Calculated properties

Task: estimate the LDA result for rhombohedral Ti2CdC (No. 166).
Answer: volume 14 Å³/atom

Task: estimate the PET-OMat-S (machine-learned potential) result for ScGaGeTe (P2/m) (1 + 1 superlattice).
Answer: volume 24 Å³/atom